Computed values

compound  symmetry  theory  result
rhombohedral Ir3LuSi7  R-3c  r²SCAN, quasi-harmonic to first order  mean linear thermal expansion at 300 K by r2SCAN 6.5 10⁻⁶/K; mean linear thermal expansion from 300 to 1000 K by r2SCAN 7.1 10⁻⁶/K; mean Grüneisen parameter at 300 K by r2SCAN 1.54; thermal pressure coefficient at 300 K by r2SCAN 3.68 MPa/K
cubic F6FeKLiRb  F-43m  r²SCAN, quasi-harmonic to first order  mean linear thermal expansion at 300 K by r2SCAN 35.7 10⁻⁶/K; mean Grüneisen parameter at 300 K by r2SCAN 1.90; thermal pressure coefficient at 300 K by r2SCAN 5.18 MPa/K